Simulation summary

Ta5Nb3O12 in P1, (010) surface | r2SCAN | surface energy 1.08 J/m^2